the learned potential PET-MAD (on structures that it relaxed and DFT didn't) predicts that TiMoH$_{3}$ in #129 (ion: H, by: vacancy) has a H vacancy migration barrier from a machine-learned potential of 0.38 eV.